DFT results

1. interface between HfRh3 and AlP (001): r²SCAN interface energy 0.20 J/m²
2. interface between ScAg and ZnO (0001): r²SCAN interface energy -4.91 J/m²
3. V3Si on Si(001), with segregated S: r²SCAN interface energy 0.90 J/m²
4. interface between YSi and Ge (110): r²SCAN interface energy -0.81 J/m²
5. interface between Cr and SiGe (001): r²SCAN interface energy 1.05 J/m²
6. interface between AuAl2 and AlGaN2 (0001): r²SCAN interface energy 1.64 J/m²
7. interface between PdGa and Ge (110): r²SCAN interface energy 0.89 J/m²
8. interface between LuB2 and c-BN (110): r²SCAN interface energy 4.40 J/m²